Computed values

Compound & Case & Functional & Remark & Relaxation volume (charge state +1, electron reservoir at the VBM) [Å^3] & Ω$_{rel}$ for q = +1 with E$_F$ at the conduction-band minimum [Å^3] & Formation energy shift per percent of tensile biaxial (001) strain, q = +1, at E$_F$ = E$_V$ [meV/%] & Minimum ∂E$_{form}$/∂ε over orientations, uniaxial tension along [100] with lateral relaxation, charge state +1, Fermi level at E$_v$ [meV/%] & Upper limit over orientations of the formation energy vs. tensile strain slope, uniaxial stress along [100], charge +1, Fermi energy at the valence band edge [meV/%] \\
\hline
4H-SiC & H interstitial neighboring an O interstitial, lowest-energy structure taken separately for each charge & DFT-r2SCAN & not checked against measurements & 11.6 & 12.0 & -366 & -191 & -58 \\